When CsLa2YTe4 [R-3m] is calculated with r2SCAN+rVV10, the shear modulus G is 17 GPa and the E-modulus is 45 GPa.
When monoclinic Y5GaTe4 [C2/c, no. 15] is calculated with r2SCAN+rVV10, the shear modulus G is 37 GPa and the E-modulus is 92 GPa.